DFT results

Q: What does DFT-HSE06 give for CuPb2P3 in Imm2?
A: The calculated band gap is 0.0 eV.

Q: What does mTASK give for Al2NP in Pmc21 (-3% uniaxial strain along [010])?
A: The calculated band gap is 2.0 eV.

Task: estimate the HSE06+D3 result for trigonal ordered GaTe<sub>0.75</sub>Se<sub>0.25</sub> in P3m1, No. 156.
Answer: calculated band gap 1.1 eV

Task: estimate the DFT-HSE06 result for rhombohedral ordered Ga<sub>0.5</sub>Al<sub>0.5</sub>N in R-3m, No. 166 (under uniaxial strain of +1.5% in the [0001] direction).
Answer: calculated band gap 3.2 eV